DFT results

crystal; space group; case; method; remark; result
PtAgBi2O6; R3; neutral N interstitial, 30-atom cell; PBEsol; -; largest shift of a host atom 0.630 Å
Hg2SeTe; Pmn2_1, no. 31; (110)-oriented surface, 4.0 Å film; r2SCAN; -; electron affinity 3.55 eV
MgCoAs; Pnma; (010) surface, 3.9 Å film; r2SCAN; -; work function 3.88 eV
KAuGa2Te4 (potassium gold gallium telluride); I-4, no. 82; -; PBEsol; -; density of states within about 0.4 eV of the Fermi level 0.255 states/eV per atom
Na3CoO2 (sodium cobalt oxide); P4_2/mnm, no. 136; (100)-oriented surface, 13.9 Å film; HSE06; -; surface energy 0.50 J/m²
HfPd4Au4 intermetallic; I4/mmm, no. 139; (100)-oriented surface, 8.6 Å film; PBEsol; -; work function 4.79 eV
TiAgCuAl intermetallic; P4mm, no. 99; neutral Al antisite on the Ag site, 32-atom cell, from the pure elements; r2SCAN; doubtful; defect formation energy -0.94 eV
LiVSe2; R3m; Sn substituting for V, 1 in 7; PBEsol+SOC; -; "net spin moment of the cell 0.999 μB; largest spin moment on one atom 0.189 μB; largest orbital moment on one atom, in size 0.008 μB"